Simulation summary

1. La2NiSb2 (P6_3/mmc, no. 194): r²SCAN+rVV10 energy of formation -1.17 eV per atom
2. Bi4SnTe7 (P-3m1): r²SCAN+rVV10 volume 34.4 Å³ per atom
3. PrRh2Zn4 (P42/mnm), (110) surface: RPBE adsorption energy of H by RPBE -0.32 eV
4. FeAlO4 (P21/c), (11-1) surface: r²SCAN ionization potential 7.47 eV
5. Th5PSe4 (C2/m, no. 12): RPBE adsorption energy of NH2 by RPBE -0.98 eV
6. ZrSnO4 (Cmmm), interstitial Ge: the study of a defect (r²SCAN, against HSE06's band edges) defect's formation energy in mid-gap, under the growth that favours it -0.19 eV, interstitial's formation energy in mid-gap, from its element -0.19 eV
7. LiMgCuAl (F-43m), (100) surface: r²SCAN surface energy 1.20 J/m²
8. Cd12Zn3NiTe16 (Fmm2, no. 42): r²SCAN+rVV10 largest atomic moment 1.32 μB, magnetisation 0.00 T, lead of parallel spins over the best other order -8 meV per magnetic atom
9. Cu3AsSe2S2(101) surface (C2, no. 5): the study of adsorption in HSE06+D4 (starting from r²SCAN's structures) adsorption energy of H by HSE06+D4 -0.95 eV, adsorption energy of S by HSE06+D4 0.05 eV, adsorption energy of H less that of S by HSE06+D4 -1.00 eV
10. Ca2GaSnN(001) surface (P2_1/m, no. 11): r²SCAN work function 2.74 eV
11. K2P3 (Fmmm, no. 69): HSE06+D3 volume 26.5 Å³ per atom
12. ZnAl2O4 spinel(100) surface: band alignment in G0W0 (on r²SCAN's bands) ionisation energy by G0W0 8.39 eV, electron affinity by G0W0 at the most stable face 1.13 eV